Calculated properties

Formula; Space group; Method; Heat of formation [eV atom⁻¹]
BeHg2Zn2Te5; R3m; PET-MAD-S 1.6 (machine-learned potential); -0.37